wurtzite GaN, Zn substituting for Ga paired with an interstitial F atom (Zn$_{Ga}$–F$_{i}$), lowest-energy configuration for each charge state by hybrid DFT (HSE06) (remark: not checked against measurements) → ΔE$_{form}$ at ε$_{vol}$ = -1.5% (hydrostatic), q = -1, E$_{F}$ at VBM 224 meV, ΔE$_{form}$ at ε$_{vol}$ = +1.5% (hydrostatic), q = -1, E$_{F}$ at VBM -219 meV, ΔE$_{form}$ (-2% biaxial strain, (001) plane, q = -1, E$_{F}$ at VBM) 268 meV, ΔE$_{form}$ (-1% strain, uniaxial stress ∥ [100], q = -1, E$_{F}$ at VBM, most stable orientation) 6 meV, ΔE$_{form}$ (+1% strain, uniaxial stress ∥ [100], q = -1, E$_{F}$ at VBM, most stable orientation) -91 meV
beta-Si$_{3}$N$_{4}$, C substituting for Si paired with Ge substituting for Si (CSi–GeSi), lowest-energy configuration for each charge state by hybrid DFT (HSE06) (remark: the supercell may bias an open shell's anisotropy; a charge isn't stable at this strain; not checked against measurements) → ΔE$_{form}$ at ε$_{vol}$ = -1.5% (hydrostatic), q = -1, E$_{F}$ at VBM -4 meV, ΔE$_{form}$ (+2% biaxial strain, (001) plane, q = -1, E$_{F}$ at VBM) 246 meV
monoclinic ZrO$_{2}$, C substituting for O paired with Ti substituting for Zr (CO–TiZr), lowest-energy configuration for each charge state by hybrid DFT (HSE06) (remark: not checked against measurements) → ΔE$_{form}$ at ε$_{vol}$ = -1.5% (hydrostatic), q = -2, E$_{F}$ at VBM 64 meV, ΔE$_{form}$ at ε$_{vol}$ = +1.5% (hydrostatic), q = -2, E$_{F}$ at VBM -32 meV, ΔE$_{form}$ (-2% biaxial strain, (001) plane, q = -2, E$_{F}$ at VBM) 218 meV, ΔE$_{form}$ (+2% biaxial strain, (001) plane, q = -2, E$_{F}$ at VBM) -135 meV, strain-induced shift in formation energy for charge state q = -2 with E$_{F}$ at the valence band maximum, uniaxial stress along [100], ε = -1% 90 meV, strain-induced shift in formation energy for charge state q = -2 with E$_{F}$ at the valence band maximum, uniaxial stress along [100], ε = +1% -82 meV
HfSiO$_{4}$ (space group #141), antisite Si on the Hf sublattice paired with an O vacancy (SiHf–VO), lowest-energy configuration for each charge state by hybrid DFT (HSE06) (remark: the supercell may bias an open shell's anisotropy; not checked against measurements) → ΔE$_{form}$ at ε$_{vol}$ = -1.5% (hydrostatic), q = -1, E$_{F}$ at VBM -42 meV, ΔE$_{form}$ at ε$_{vol}$ = +1.5% (hydrostatic), q = -1, E$_{F}$ at VBM -16 meV, ΔE$_{form}$ (-1% strain, uniaxial stress ∥ [100], q = -1, E$_{F}$ at VBM, most stable orientation) -76 meV, ΔE$_{form}$ (+1% strain, uniaxial stress ∥ [100], q = -1, E$_{F}$ at VBM, most stable orientation) -37 meV
rhombohedral LaAlO$_{3}$ (space group #167), N substituting for O paired with N substituting for O (NO–NO), lowest-energy configuration for each charge state by hybrid DFT (HSE06) (remark: rough, as the host's stress is far from linear; the supercell may bias an open shell's anisotropy; not checked against measurements) → ΔE$_{form}$ at ε$_{vol}$ = -1.5% (hydrostatic), q = +2, E$_{F}$ at VBM 189 meV, ΔE$_{form}$ at ε$_{vol}$ = +1.5% (hydrostatic), q = +2, E$_{F}$ at VBM -193 meV, ΔE$_{form}$ (+2% biaxial strain, (001) plane, q = +2, E$_{F}$ at VBM) -354 meV, ΔE$_{form}$ (-1% strain, uniaxial stress ∥ [100], q = +2, E$_{F}$ at VBM, most stable orientation) 190 meV, ΔE$_{form}$ (+1% strain, uniaxial stress ∥ [100], q = +2, E$_{F}$ at VBM, most stable orientation) -2 meV
alpha-quartz SiO2 (space group P3221), C on Si's site next to interstitial Li, in its lowest form at each charge by hybrid DFT (HSE06) (remark: not checked against measurements) → ΔE$_{form}$ at ε$_{vol}$ = -1.5% (hydrostatic), q = -1, E$_{F}$ at VBM 66 meV, ΔE$_{form}$ at ε$_{vol}$ = +1.5% (hydrostatic), q = -1, E$_{F}$ at VBM -56 meV, ΔE$_{form}$ (-2% biaxial strain, (001) plane, q = -1, E$_{F}$ at VBM) 329 meV, ΔE$_{form}$ (+2% biaxial strain, (001) plane, q = -1, E$_{F}$ at VBM) -283 meV, ΔE$_{form}$ (-1% strain, uniaxial stress ∥ [100], q = -1, E$_{F}$ at VBM, most stable orientation) 44 meV, ΔE$_{form}$ (+1% strain, uniaxial stress ∥ [100], q = -1, E$_{F}$ at VBM, most stable orientation) -108 meV
monoclinic Ga$_{2}$O$_{3}$, S substituting for O paired with interstitial Ga (S$_{O}$–Ga$_{i}$), lowest-energy configuration for each charge state by hybrid DFT (HSE06) (remark: not checked against measurements) → ΔE$_{form}$ at ε$_{vol}$ = -1.5% (hydrostatic), q = +1, E$_{F}$ at VBM 565 meV, ΔE$_{form}$ at ε$_{vol}$ = +1.5% (hydrostatic), q = +1, E$_{F}$ at VBM -554 meV, ΔE$_{form}$ (-2% biaxial strain, (001) plane, q = +1, E$_{F}$ at VBM) 811 meV, ΔE$_{form}$ (+2% biaxial strain, (001) plane, q = +1, E$_{F}$ at VBM) -755 meV, strain-induced shift in formation energy for charge state q = +1 with E$_{F}$ at the valence band maximum, uniaxial stress along [100], ε = -1% 76 meV, strain-induced shift in formation energy for charge state q = +1 with E$_{F}$ at the valence band maximum, uniaxial stress along [100], ε = +1% -80 meV
CuAu-type In$_{0.5}$Ga$_{0.5}$As, Y substituting for Ga (YGa), chemically ordered alloy, most stable configuration at every charge state by hybrid DFT (HSE06) (remark: not checked against measurements) → change in defect formation energy at -1.5% volumetric strain under hydrostatic deformation, charge state 0 129 meV, change in defect formation energy at +1.5% volumetric strain under hydrostatic deformation, charge state 0 -124 meV, change in defect formation energy at -2% biaxial strain in the (001) plane for charge state 0 228 meV, change in defect formation energy at +2% biaxial strain in the (001) plane for charge state 0 -239 meV, formation-energy shift for charge state 0 at -1% strain under uniaxial stress along [100] of the tetragonal cell 55 meV, formation-energy shift for charge state 0 at +1% strain under uniaxial stress along [100] of the tetragonal cell -60 meV
sapphire (Al$_{2}$O$_{3}$), Os substituting for Al (OsAl), lowest-energy configuration for each charge state by hybrid DFT (HSE06) (remark: the supercell may bias an open shell's anisotropy; not checked against measurements) → change in defect formation energy at -1.5% volumetric strain under hydrostatic deformation, charge state 0 185 meV, change in defect formation energy at +1.5% volumetric strain under hydrostatic deformation, charge state 0 -177 meV, change in defect formation energy at -2% biaxial strain in the (001) plane for charge state 0 366 meV, change in defect formation energy at +2% biaxial strain in the (001) plane for charge state 0 -379 meV, strain-induced shift in formation energy for the lowest-energy defect orientation, uniaxial stress along [100], -1% strain, q = 0 64 meV, strain-induced shift in formation energy for the lowest-energy defect orientation, uniaxial stress along [100], +1% strain, q = 0 -67 meV
2H-AlN, Ga substituting for Al paired with S substituting for N (GaAl–SN), lowest-energy configuration for each charge state by hybrid DFT (HSE06) (remark: not checked against measurements) → ΔE$_{form}$ at ε$_{vol}$ = -1.5% (hydrostatic), q = +1, E$_{F}$ at VBM 278 meV, ΔE$_{form}$ at ε$_{vol}$ = +1.5% (hydrostatic), q = +1, E$_{F}$ at VBM -271 meV, ΔE$_{form}$ (-2% biaxial strain, (001) plane, q = +1, E$_{F}$ at VBM) 356 meV, ΔE$_{form}$ (+2% biaxial strain, (001) plane, q = +1, E$_{F}$ at VBM) -334 meV, ΔE$_{form}$ (-1% strain, uniaxial stress ∥ [100], q = +1, E$_{F}$ at VBM, most stable orientation) 54 meV, ΔE$_{form}$ (+1% strain, uniaxial stress ∥ [100], q = +1, E$_{F}$ at VBM, most stable orientation) -63 meV
diamond-cubic Ge (space group Fd-3m), Al on Ge's site next to As on Ge's site, in its lowest form at each charge by hybrid DFT (HSE06) → change in defect formation energy at -1.5% volumetric strain under hydrostatic deformation, charge state 0 18 meV, change in defect formation energy at +1.5% volumetric strain under hydrostatic deformation, charge state 0 -18 meV, formation energy shift for q = 0 under -2% in-plane biaxial strain on (001), energetically preferred orientation 26 meV, formation energy shift for q = 0 under +2% in-plane biaxial strain on (001), energetically preferred orientation -35 meV, strain-induced shift in formation energy for the lowest-energy defect orientation, uniaxial stress along [110], -1% strain, q = 0 5 meV, strain-induced shift in formation energy for the lowest-energy defect orientation, uniaxial stress along [110], +1% strain, q = 0 -10 meV
zinc-blende GaP (space group F-43m), Pt on Ga's site, in its lowest form at each charge by hybrid DFT (HSE06) (remark: the spin is unsure; not checked against measurements) → ΔE$_{form}$ at ε$_{vol}$ = -1.5% (hydrostatic), q = -1, E$_{F}$ at VBM -28 meV, ΔE$_{form}$ at ε$_{vol}$ = +1.5% (hydrostatic), q = -1, E$_{F}$ at VBM 26 meV, ΔE$_{f}$ at -2% biaxial strain in the (001) plane, lowest-energy defect orientation, q = -1, E$_{F}$ = E$_{VBM}$ -295 meV, ΔE$_{f}$ at +2% biaxial strain in the (001) plane, lowest-energy defect orientation, q = -1, E$_{F}$ = E$_{VBM}$ -397 meV, ΔE$_{form}$ (-1% strain, uniaxial stress ∥ [110], q = -1, E$_{F}$ at VBM, most stable orientation) -115 meV, ΔE$_{form}$ (+1% strain, uniaxial stress ∥ [110], q = -1, E$_{F}$ at VBM, most stable orientation) -99 meV